Computed values

r2SCAN+rVV10 gives the band of the O-H stretch of hydrogen-bonded OH bonded to Si (one mode per cell) at the reacting site after the step O-H* + O-SiCl3* → (O)2SiCl2* + HCl (earlier: SiCl4 binds at O-H and loses Cl as HCl) on amorphous SiO₂ surface with 4.1 OH groups per nm² (cell area 1.5 nm²) (remark: such values missed their lab check in r2SCAN+rVV10; one small patch, and a learned potential made the glass; the product may have lower forms; rough for a hydrogen-bonded group) a 0→1 transition wavenumber (Morse oscillator estimate) of 3482 1/cm.
r2SCAN+rVV10 predicts that the band of the symmetric N-H stretch of weakly hydrogen-bonded NH2 bonded to Si (one mode per cell) at the reacting site after the step N-H* + SiMe3Cl → N-SiMe3* + HCl on NH₂/NH-terminated β-Si₃N₄(0001) (6.0 NH₂ nm⁻², 6.0 NH nm⁻²) (cell area 1.5 nm²) (remark: such values missed their lab check in r2SCAN+rVV10; the product may have lower forms; rough for a hydrogen-bonded group) has a 0→1 transition wavenumber (Morse oscillator estimate) of 3356 1/cm.
r2SCAN+rVV10 gives the band of the antisymmetric N-H stretch of hydrogen-bonded NH3 bonded to Al (3 modes per cell) on AlN(0001) covered by 3/4 ML NH₂ + 1/4 ML NH₃ at Al atop sites (cell area 1.0 nm²) (remark: the slab has an unscreened polarization field; rough for a hydrogen-bonded group) a 0→1 transition wavenumber (Morse oscillator estimate) of 3125 1/cm.
r2SCAN+rVV10 gives the band of the O-H stretch of hydrogen-bonded OH bonded to two Al (the 2nd highest in wavenumber of 3 such; one mode per cell) at the reacting site after the step O-H* + SiMe3Cl → O-SiMe3* + HCl on (0001)-oriented α-Al₂O₃ with a hydroxylated surface (15.3 bridging OH sites/nm²) (cell area 1.4 nm²) (remark: such values missed their lab check in r2SCAN+rVV10; the product may have lower forms; rough for a hydrogen-bonded group) a 0→1 transition wavenumber (Morse oscillator estimate) of 3570 1/cm.